Ca2MnZrO6 in #14; r2SCAN+U; mean phonon frequency (Ca) 208 cm-1; mean phonon frequency (Mn) 343 cm-1; mean phonon frequency (Zr) 235 cm-1; mean phonon frequency (O) 420 cm-1
Na5SnP3 in #14, at 300 K; DFT (r2SCAN); lattice thermal conductivity 0.79 W/(m K); isotopically pure lattice thermal conductivity 0.79 W/(m K); lattice thermal conductivity in 100 nm grains 0.73 W/(m K); lattice thermal diffusivity 0.46 mm²/s; isochoric heat capacity 1.72 MJ/(m³ K); heat capacity weighted anharmonic linewidth percent of frequency 4.3
LiGaBr4 in P21/c, electrons; r2SCAN+SOC; Seebeck coefficient at 600 K (doping 1e+18 per cm³) -537 μV/K; Seebeck coefficient at 600 K (doping 1e+19 per cm³) -341 μV/K; Seebeck coefficient at 600 K (doping 1e+20 per cm³) -167 μV/K; Seebeck coefficient at 600 K (doping 1e+21 per cm³) -78 μV/K
InBi in #129, hole carriers; HSE06+SOC; highest power factor over relaxation time (300 K) 8.3 ×10¹⁰ W/(m K² s); highest power factor over relaxation time (600 K) 25 ×10¹⁰ W/(m K² s); highest power factor over relaxation time (900 K) 49 ×10¹⁰ W/(m K² s)
Ba2LaNbO6 in I4/m; DFT (r2SCAN) (remark: has imaginary modes; without LO-TO splitting); highest zone-center phonon 768 cm-1
MnPdTiSe4 in #8; DFT (r2SCAN) (remark: without LO-TO splitting); highest zone-center phonon 299 cm-1
Cu2HgSnTeSe3 in #8; r2SCAN+rVV10; rms displacement along one axis at 298 K (Cu) 0.146 Å; rms displacement along one axis at 298 K (Hg) 0.162 Å; rms displacement along one axis at 298 K (Sn) 0.112 Å; rms displacement along one axis at 298 K (Te) 0.117 Å; rms displacement along one axis at 298 K (Se) 0.118 Å
zinc-blende GaAs in F-43m, electrons; HSE06+SOC; Seebeck coefficient at 300 K (doping 1e+18 per cm³) -157 μV/K; Seebeck coefficient at 300 K (doping 1e+19 per cm³) -48 μV/K; Seebeck coefficient at 300 K (doping 1e+20 per cm³) -75 μV/K
Ag2HgGeTe3Se in #8; r2SCAN+rVV10; volume 30 Å³/atom
CuAuF5 in #2, at 300 K; DFT (r2SCAN); lattice thermal conductivity (a) 2.2 W/(m K); lattice thermal conductivity (b) 1.8 W/(m K); lattice thermal conductivity (c) 2.1 W/(m K)
AgCuIn2Te2Se2 in #5; HSE06+SOC; undoped carriers of each sign (600 K) 1.5e+16 per cm³; undoped carriers of each sign (900 K) 2.8e+17 per cm³
Ga2TeS2 in I41md; r2SCAN+rVV10; vibrational free energy (50 K) 36 meV/atom; vibrational free energy (100 K) 32 meV/atom; vibrational free energy (200 K) 12 meV/atom; vibrational free energy (298 K) -17 meV/atom; vibrational free energy (600 K) -148 meV/atom; vibrational free energy (1000 K) -381 meV/atom